At the r2SCAN (our DFT code, on a learned potential's structure) level, a (10-14) grain boundary in Ru with its tight atom taken out shows a RA product of 0.6129 fΩ m². According to PET-MAD (a learned potential), oxygen on a monolayer of Al on Li on Mg(0001) at -1.5% strain has an adsorption energy E_ads of O at 1/4 monolayer of -5.45 eV, an adsorption energy of oxygen on increasing the coverage from 1/4 to 1/2 ML of -5.69 eV, an O adsorption energy (θ = 1/2 → 1 ML) of -6.38 eV and an O–surface stretching frequency at 1/4 ML of 234 cm-1. According to a tunnelling model on r2SCAN (VASP, relaxed), Sb for Si in plane 1 (site 5, with 1 Ti and 4 Si as neighbours) at a contact of amorphous Ti0.50Si0.50 on Si, wide sample 6 has a base-10 logarithm of the contact resistivity in Ω·cm² of -9.22. At the HSE06 + spin-orbit coupling level, wide sample 7 of the contact of amorphous Ti0.50(Si,Ge)0.50 on Si0.5Ge0.5 with Ge replaced by B at plane 3, site 5 (2 Ge and 2 Si neighbours) shows an E_seg (bulk → site) of -0.544 eV and an electron SBH shift of 0.252 eV. According to PET-MAD (a learned potential, unrelaxed), an amorphous Ti0.50Si0.50 contact on Si (sample 15) with As in place of the Si atom at site 8 in the film (adjacent to 7 Ti and 2 Si) has an E_seg (bulk → site) of -0.0503 eV. At the BEEF-vdW (VASP, free layers: 2, layers: 4) level, oxygen on Ir(111) shows an adsorption energy E_ads of O at 1/4 monolayer of -1.50 eV, an adsorption energy of oxygen on increasing the coverage from 1/4 to 1/2 ML of -1.21 eV, an O adsorption energy (θ = 1/2 → 1 ML) of -0.291 eV and a work function at 1/4 ML relative to the clean surface of 0.17 eV. According to HSE06 + spin-orbit coupling, an amorphous Ti0.50Si0.50 contact on Si (sample 11) with C in place of the Si atom at site 1 in the film (adjacent to 6 Ti and 2 Si) has an E_seg (bulk → site) of 0.457 eV and an electron SBH shift of -0.0188 eV. At the PET-MAD (a learned potential) level, C hopping along Ge(for Si⁴⁺)-O-Si⁴⁺ in amorphous SiO2, model A (across 31: Si-O-Si 142°) shows an E_f (relative to the atom in c-Si) of 3.61 eV and a reaction energy of the hop of 0.718 eV. According to a tunnelling model on r2SCAN (VASP, relaxed), gallium replacing silicon at site 1 (surrounded by 2 Ge and 2 Si) in atomic layer 4 of sample 1 of an amorphous Ti0.50(Si,Ge)0.50 contact on Si0.5Ge0.5 has a base-10 logarithm of the contact resistivity in Ω·cm² of -9.38. At the PET-MAD (a learned potential) level, oxygen on Re_ML/Os/Ti(0001) shows an adsorption energy E_ads of O at 1/4 monolayer of -5.20 eV, an adsorption energy of oxygen on increasing the coverage from 1/4 to 1/2 ML of -4.99 eV, an O adsorption energy (θ = 1/2 → 1 ML) of -4.19 eV and an O–surface stretching frequency at 1/4 ML of 488 cm-1. According to PET-MAD (a learned potential), H migration along the O–Al–O path in amorphous SiO2 with Al substituted for Si⁴⁺ (model E, site 31, Si–O–Si angles 120° and 120°) has a reaction energy of the hop of 0.343 eV and an activation energy for migration of 1.11 eV. According to r2SCAN (VASP, relaxed), substitutional antimony on silicon site 1 of atomic plane 1, surrounded by 1 Ti, 2 Ge and 2 Si, in wide sample 3 of an amorphous Ti0.50(Si,Ge)0.50 contact to Si0.5Ge0.5 has an E_seg (bulk → site) of -0.54 eV, an electron SBH shift of -0.0322 eV and a dopant-induced volume change ΔV of 11.2 Å^3. According to a tunnelling model on r2SCAN (VASP, relaxed, force limit: 0.01), S_Si at the a-Ti0.50(Si,Ge)0.50/Si0.5Ge0.5 contact (sample 10, plane 1, site 1, neighbors: 2 Ti, 2 Ge, 1 Si) has a base-10 logarithm of the contact resistivity in Ω·cm² of -9.20. According to BEEF-vdW (Quantum ESPRESSO), atomic oxygen on the Hf(0001) surface has an adsorption energy E_ads of O at 1/4 monolayer of -5.94 eV, an adsorption energy of oxygen on increasing the coverage from 1/4 to 1/2 ML of -5.81 eV, an O adsorption energy (θ = 1/2 → 1 ML) of -5.29 eV, a work function at 1/4 ML relative to the clean surface of -0.14 eV and an O–surface stretching frequency at 1/4 ML of 427 cm-1. According to r2SCAN (VASP), O2 with 3/4 ML coadsorbed oxygen on an Ir(111)-supported Re monolayer at -3.4% strain has an O2 dissociation barrier of 0.44 eV, a ΔE for dissociative adsorption of O2 of -5.28 eV and a Φ before O2 adsorption of 6.30 eV. According to ωB97M-V (Psi4, def2-TZVPD), the insertion reaction of SiCl2 with the ClH2Si-Cl bond has a binding energy (BE) of the intermediate complex of 14.17 kJ/mol, an insertion barrier height of 46.41 kJ/mol and a reaction energy E_rxn of -124.05 kJ/mol. According to PET-MAD (a learned potential), As migration along the Si⁰–Si²⁺–O path at the Si(111)/SiO2 interface (model A, entry 8, Si–Si distance 2.41 Å, Si–O–Si angle 130°) has an E_f (relative to the atom in c-Si) of 1.97 eV and a reaction energy of the hop of 1.54 eV. According to MP2 (PySCF), the insertion of SiCl(SiH3) into H3SiH2Si-OH has a binding energy (BE) of the intermediate complex of 72.92 kJ/mol, an insertion barrier height of -47.78 kJ/mol and a reaction energy E_rxn of -228.72 kJ/mol. At the HSE06 + spin-orbit coupling level, an amorphous Ti0.50Si0.50 contact on Si (sample 9) with Ga in place of the Si atom at site 5 in the film (adjacent to 7 Ti and 1 Si) shows an E_seg (bulk → site) of -0.837 eV and an electron SBH shift of 0.00402 eV. At the DFT (r2SCAN) level, a Σ3 twist (110) grain boundary in Mo with B in hole 1 and B in hole 2 shows a segregation energy normalized by the number of defects of -1.38 eV, a γ_GB of -1.39 J/m2, an excess volume per unit area of 0.551 angstrom and a RA product of 1.154 fΩ m². According to PET-MAD (a learned potential), the Rh Σ19(331) GB with F_Rh at the loose site has a segregation energy normalized by the number of defects of -2.09 eV, a γ_GB of -0.908 J/m2 and an excess volume per unit area of 0.874 angstrom. According to PET-MAD (a learned potential), a Σ = 5 (210) copper grain boundary modeled in a 2-fold cell with sulfur segregated to the spacious substitutional site has a segregation energy normalized by the number of defects of -0.904 eV and an excess volume per unit area of 0.807 angstrom. At the PET-MAD (a learned potential) level, a Σ9(221) CSL boundary in Ir with S inserted interstitially at site 2 shows a segregation energy normalized by the number of defects of -2.03 eV, a γ_GB of -0.299 J/m2 and an excess volume per unit area of 0.891 angstrom. According to PET-MAD (a learned potential), oxygen on a monolayer of Re on Mo(110) at -3% strain has an adsorption energy E_ads of O at 1/4 monolayer of -3.95 eV, an adsorption energy of oxygen on increasing the coverage from 1/4 to 1/2 ML of -4.02 eV, an O adsorption energy (θ = 1/2 → 1 ML) of -3.41 eV and an O–surface stretching frequency at 1/4 ML of 506 cm-1. At the PET-MAD (a learned potential) level, Si(110)/SiO2 interface model A at -1.2% strain with N migrating along CH2-Si(IV)-CH2 around site 30 (CH2 substituted for both O atoms, Si-O-Si angles 143° and 138°) shows a reaction energy of the hop of 0.360 eV and an activation energy for migration of 3.93 eV. According to PET-MAD (a learned potential), atomic oxygen on a Ni monolayer on Ir/Ni(111) at a strain of +5% has an adsorption energy E_ads of O at 1/4 monolayer of -3.97 eV, an adsorption energy of oxygen on increasing the coverage from 1/4 to 1/2 ML of -3.06 eV, an O adsorption energy (θ = 1/2 → 1 ML) of -1.46 eV and an O–surface stretching frequency at 1/4 ML of 514 cm-1. According to PET-MAD (a learned potential), a Σ3(112) grain boundary in Mo with O in hole 1 and S in hole 2 and O in hole 3, in a 4-fold cell has a segregation energy normalized by the number of defects of -0.897 eV, a γ_GB of -0.29 J/m2 and an excess volume per unit area of 0.590 angstrom. At the LDA (SIESTA, on a learned potential's structure, single-ζ) level, a Σ3 (112) twin boundary in iridium with phosphorus replacing the host atom at the crowded site shows a RA product of 0.8155 fΩ m². According to PET-MAD (a learned potential), S hopping along O-Si⁴⁺-O in amorphous SiO2, model G (around 60: Si-O-Si 130° and 148°) at +3.0% strain has a reaction energy of the hop of -2.08 eV and an activation energy for migration of 0.178 eV. At the PET-MAD (a learned potential) level, Ge hopping along Si¹⁺-C(for Si¹⁺)-NH(for O) at a Si(110)/SiO2 interface, model A (entry 47: Si-Si 2.30 Å, Si-O-Si 146°) at +1.4% strain shows a reaction energy of the hop of -2.28 eV and an activation energy for migration of 0 eV. At the LDA (CP2K, unrelaxed, minimal basis) level, a Σ5(210) grain boundary in Cu, second form, with C in hole 1 and O in hole 2 and O in hole 3 and C for its roomy atom shows a RA product of 1.093 fΩ m². According to PET-MAD (a learned potential), P jump via Si(0)-Si(3+)-CH2 (CH2 replacing O, Si(110)/SiO2 interface, model A, entry #19, r(Si-Si) = 2.37 Å, θ(Si-O-Si) = 139°) at strain ε = +4.4% has a reaction energy of the hop of 0.759 eV and an activation energy for migration of 1.62 eV.